Calculated properties

| Formula | System | Functional | Remark | log10 of the ZPE-corrected reverse rate constant in s⁻¹ at 125 °C | log10 of the ZPE-corrected reverse rate constant in s⁻¹ at 400 °C |
|---|---|---|---|---|---|
| Si dangling bond (backed by two O and one Ge) near the interface of SiO2 on Ge(001) | 1.1 Å into the amorphous SiO2 from interface 2, total charge 0, reaction: Si• + H2O → Si-OH + H | RPBE + transition-state theory with a kT/h prefactor | one path at one site in one model; the released atom ends up bonded, not free; more than one step, with one saddle converged; not checked against measurements | 4.0 | 7.9 |
| N dangling bond (backed by two Si and one Ga) near the interface of Si3N4 on the polar faces of Al0.25Ga0.75N | 1.1 Å into the amorphous Si3N4 from interface 1, the metal face, (0001), of Al0.25Ga0.75N against Si3N4, total charge 0, reaction: N-H + H′2 → N-H′ + HH′ | HSE06 + transition-state theory with a kT/h prefactor | one path at one site in one model; an end point may not be fully relaxed; more than one step, with one saddle converged; not checked against measurements | -9.8 | -0.3 |
| V_N near the Si3N4/Si(001) interface | 0.1 Å into the Si from interface 1, total charge +2, reaction: H in the N vacancy → the vacancy + H on a nearby anion | r2SCAN + transition-state theory with a kT/h prefactor | one path at one site in one model; the products have a lower arrangement; not checked against measurements | 0.1 | 5.6 |
| an O vacancy near the interface of amorphous ZrO2 on amorphous SiO2 | 1.2 Å into the amorphous ZrO2 from interface 1, total charge 0, reaction: the O vacancy + H2 → 2 H on its cations | r2SCAN + transition-state theory with a kT/h prefactor | one path at one site in one model; the bonds that change differ from those named; the H2 is bound to the site; may include a change elsewhere in the stack; not checked against measurements | -7.5 | 1.1 |
| oxygen vacancy near the a-HfO2/a-InGa3Zn2O8 interface | 1.0 Å into the amorphous HfO2 from interface 1, total charge 0, reaction: the O vacancy + H2 → 2 H on its cations | RPBE + transition-state theory with a kT/h prefactor | one path at one site in one model; the H2 is bound to the site; not checked against measurements | -3.5 | 3.4 |
| Si(110)/SiO2 interface | Si dangling bond (backed by three Si, a centre of the Pb family) near the interface, 0.9 Å into the Si from interface 1, total charge 0, reaction: Si• + NH3 → Si-NH2 + H | HISS + transition-state theory with a kT/h prefactor | one path at one site in one model; the released atom ends up bonded, not free; an end point may not be fully relaxed; more than one step, with one saddle converged; not checked against measurements | 4.9 | 8.4 |
| oxygen vacancy near the a-Al2O3/a-InGaZn4O7 interface | 2.1 Å into the amorphous Al2O3 from interface 2, total charge +1, reaction: H in the O vacancy → the vacancy + H on a nearby anion | HSE06 + transition-state theory with a kT/h prefactor | one path at one site in one model; not checked against measurements | -0.1 | 5.4 |
| dangling-bond center P2O≡In• near the interface between HfO2 and an In-terminated InP(001) substrate | 0.9 Å into the InP from interface 2, the lower cation-terminated (001) face of InP against HfO2, total charge 0, reaction: In• + H2 → In-H + H | RPBE + transition-state theory with a kT/h prefactor | one path at one site in one model; the released atom ends up bonded, not free; not checked against measurements | 9.5 | 11.1 |